Computed values

Calculations on a 3-atom Cu cluster on bare Si(100), with buckled dimers (p(2×2)) (lowest form found, unreacted with the surface) with rev-vdW-DF2 (remark: the same calculation in r2SCAN+rVV10 missed its lab check; may include a change of the surface itself; an atom lies within the surface; includes the cost of raising sunken adatoms to the surface; the intact adatom is only metastable) yield an E$_{b}$ = [n E$_{adatom}$/slab − E$_{cluster}$/slab − (n − 1) E$_{slab}$]/n of 0.17 eV and a dissociation energy for loss of one atom as an isolated adatom of 0.40 eV.
With PBEsol, we obtain for Rh2 adsorbed on NH$_{2}$-terminated α-cristobalite SiO$_{2}$(101) with 4.9 groups per nm² (most favorable adsorption geometry found, cluster unreacted with the surface) (remark: the same calculation in r2SCAN+rVV10 missed its lab check; may include a change of the surface itself; an atom lies within the surface; the surface is metastable, as it has a lower form) an E$_{b}$ = [n E$_{adatom}$/slab − E$_{cluster}$/slab − (n − 1) E$_{slab}$]/n of 0.86 eV, a dissociation energy for loss of one atom as an isolated adatom of 1.72 eV, an energy per atom above the bulk-metal reference of 2.83 eV and an average binding energy per atom of the supported cluster, free-atom reference (positive = bound) of 3.84 eV.
Calculations on Mn_3 on clean RuO$_{2}$(110) (most favorable adsorption geometry found, cluster unreacted with the surface) with r2SCAN+rVV10 (remark: this method missed its lab check; a much lower form may have been missed; rests on an intact structure that is metastable against reacting with the surface; the slab's magnetism may be an artefact; its magnetic state differs between methods) yield an E$_{b}$ = [n E$_{adatom}$/slab − E$_{cluster}$/slab − (n − 1) E$_{slab}$]/n of -0.06 eV and an average binding energy per atom of the supported cluster, free-atom reference (positive = bound) of 3.85 eV.
Calculations on Ta_4 on clean RuAl(110) (most favorable adsorption geometry found, cluster unreacted with the surface) with RPBE (remark: the same calculation in r2SCAN+rVV10 missed its lab check) yield an E$_{b}$ = [n E$_{adatom}$/slab − E$_{cluster}$/slab − (n − 1) E$_{slab}$]/n of -0.04 eV, a dissociation energy for loss of one atom as an isolated adatom of 0.13 eV, an energy per atom above the bulk-metal reference of 0.80 eV, an average binding energy per atom of the supported cluster, free-atom reference (positive = bound) of 6.68 eV and a dissociation energy into adsorbed 2-atom and 2-atom clusters of 1.00 eV.
With RPBE, we obtain for Pd_5 on clean TiC(100) (most favorable adsorption geometry found, cluster unreacted with the surface) (remark: the same calculation in r2SCAN+rVV10 missed its lab check) an E$_{b}$ = [n E$_{adatom}$/slab − E$_{cluster}$/slab − (n − 1) E$_{slab}$]/n of 0.29 eV, a dissociation energy for loss of one atom as an isolated adatom of 0.33 eV, an average binding energy per atom of the supported cluster, free-atom reference (positive = bound) of 2.84 eV and a dissociation energy into adsorbed 3-atom and 2-atom clusters of 0.45 eV.
Calculations on Bi_2 on clean MgO(100) (most favorable adsorption geometry found, cluster unreacted with the surface) with r2SCAN+rVV10 (remark: this method missed its lab check) yield an E$_{b}$ = [n E$_{adatom}$/slab − E$_{cluster}$/slab − (n − 1) E$_{slab}$]/n of 1.05 eV, a dissociation energy for loss of one atom as an isolated adatom of 2.10 eV and an average binding energy per atom of the supported cluster, free-atom reference (positive = bound) of 1.45 eV.
Calculations on Mn_2 cluster on bare TaN(100) with a distorted cubic structure of the substrate (most favorable adsorption geometry found, cluster unreacted with the surface) with r2SCAN+rVV10 (remark: this method missed its lab check; rests on an intact structure that is metastable against reacting with the surface; the slab's magnetism may be an artefact; a soft, vacancy-free slab, unlike the real crystal) yield an E$_{b}$ = [n E$_{adatom}$/slab − E$_{cluster}$/slab − (n − 1) E$_{slab}$]/n of 0.38 eV and a dissociation energy for loss of one atom as an isolated adatom of 0.77 eV.
With r2SCAN+rVV10, we obtain for a 3-atom In cluster on Rh(111) (lowest form found, unreacted with the surface) (remark: this method missed its lab check; the slab's magnetism may be an artefact) an E$_{b}$ = [n E$_{adatom}$/slab − E$_{cluster}$/slab − (n − 1) E$_{slab}$]/n of 0.06 eV, a dissociation energy for loss of one atom as an isolated adatom of 0.11 eV and an average binding energy per atom of the supported cluster, free-atom reference (positive = bound) of 3.79 eV.
Calculations on Pd3 cluster on Ti(0001) (most favorable adsorption geometry found, cluster unreacted with the surface) with PBEsol (remark: the same calculation in r2SCAN+rVV10 missed its lab check; the program warned about an electronic state; the slab's magnetism may be an artefact) yield an E$_{b}$ = [n E$_{adatom}$/slab − E$_{cluster}$/slab − (n − 1) E$_{slab}$]/n of 0.03 eV, a dissociation energy for loss of one atom as an isolated adatom of 0.08 eV, an energy per atom above the bulk-metal reference of -1.02 eV and an average binding energy per atom of the supported cluster, free-atom reference (positive = bound) of 5.47 eV.
With PBEsol, we obtain for a 2-atom Pt cluster on monolayer MoTe2 (lowest form found, unreacted with the surface) (remark: the same calculation in r2SCAN+rVV10 missed its lab check) an E$_{b}$ = [n E$_{adatom}$/slab − E$_{cluster}$/slab − (n − 1) E$_{slab}$]/n of 0.00 eV, a dissociation energy for loss of one atom as an isolated adatom of 0.00 eV and an energy per atom above the bulk-metal reference of 2.42 eV.
Calculations on a 6-atom Re cluster on the clean TiSi$_{2}$ (C54) (001) surface (most favorable adsorption geometry found, cluster unreacted with the surface) with RPBE (remark: the same calculation in r2SCAN+rVV10 missed its lab check; rests on an intact structure that is metastable against reacting with the surface; the thin slab distorts; the surface is metastable, as it has a lower form) yield an E$_{b}$ = [n E$_{adatom}$/slab − E$_{cluster}$/slab − (n − 1) E$_{slab}$]/n of 0.78 eV, a dissociation energy for loss of one atom as an isolated adatom of 0.64 eV, an energy per atom above the bulk-metal reference of 1.27 eV, an average binding energy per atom of the supported cluster, free-atom reference (positive = bound) of 5.77 eV, a dissociation energy into adsorbed 4-atom and 2-atom clusters of 0.63 eV and a dissociation energy into adsorbed 3-atom and 3-atom clusters of 2.04 eV.
Calculations on the Pd_6 cluster on the clean wurtzite ZnO(10-10) surface (most favorable adsorption geometry found, cluster unreacted with the surface) with r2SCAN+rVV10 (remark: this method missed its lab check) yield an E$_{b}$ = [n E$_{adatom}$/slab − E$_{cluster}$/slab − (n − 1) E$_{slab}$]/n of 0.94 eV, a dissociation energy for loss of one atom as an isolated adatom of 1.15 eV, an average binding energy per atom of the supported cluster, free-atom reference (positive = bound) of 3.16 eV, a dissociation energy into adsorbed 4-atom and 2-atom clusters of 1.71 eV and a dissociation energy into adsorbed 3-atom and 3-atom clusters of 1.65 eV.
Calculations on a 5-atom aluminum cluster supported on monolayer SnS$_{2}$ in the 1T phase (most favorable adsorption geometry found, cluster unreacted with the surface) with r2SCAN+rVV10 (remark: this method missed its lab check; the intact adatom is only metastable; a larger cell may hold a lower, longer shape; rests on an intact structure that is metastable against reacting with the surface) yield an E$_{b}$ = [n E$_{adatom}$/slab − E$_{cluster}$/slab − (n − 1) E$_{slab}$]/n of 0.38 eV and a dissociation energy for loss of one atom as an isolated adatom of -0.57 eV.